Simulation summary

atomic O adlayer on the Ni/Si-terminated NiSi(010) surface (b < a < c), supercell area of 1.16 nm² / harmonic free energies on optB88-vdW//rev-vdW-DF2 (remark: not checked against measurements; rough, and ignores reactions; a lower bound, as no denser layer was counted) / thermodynamic equilibrium coverage (T = 200 °C, p = 10 Pa O2) 17.3 per nm² / thermodynamic equilibrium coverage (T = 300 °C, p = 10 Pa O2) 17.3 per nm² / thermodynamic equilibrium coverage (T = 400 °C, p = 10 Pa O2) 17.3 per nm²
atomic I adlayer on Si-terminated Mo5Si3(110), supercell area of 1.01 nm² / harmonic free energies on r2SCAN+rVV10//rev-vdW-DF2 (remark: not checked against measurements; rough, and ignores reactions) / thermodynamic equilibrium coverage (T = 200 °C, p = 10 Pa I2) 7.0 per nm² / thermodynamic equilibrium coverage (T = 300 °C, p = 10 Pa I2) 7.0 per nm² / thermodynamic equilibrium coverage (T = 400 °C, p = 10 Pa I2) 7.0 per nm²
layer of surface-bound CO on a (110) slab of tetragonal MoSi2 terminated by both Mo and Si atoms, supercell area of 1.25 nm² / harmonic free energies on RPBE//rev-vdW-DF2 (remark: not checked against measurements; rough, and ignores reactions) / thermodynamic equilibrium coverage (T = 200 °C, p = 10 Pa CO) 5.6 per nm² / thermodynamic equilibrium coverage (T = 300 °C, p = 10 Pa CO) 5.6 per nm² / thermodynamic equilibrium coverage (T = 400 °C, p = 10 Pa CO) 5.6 per nm²
an adlayer of atomic O on Pt(111), 1.29 nm² cell / harmonic free energies on optB88-vdW//rev-vdW-DF2 (remark: rough, and ignores reactions) / thermodynamic equilibrium coverage (T = 200 °C, p = 10 Pa O2) 7.0 per nm² / thermodynamic equilibrium coverage (T = 300 °C, p = 10 Pa O2) 4.7 per nm² / thermodynamic equilibrium coverage (T = 400 °C, p = 10 Pa O2) 4.7 per nm²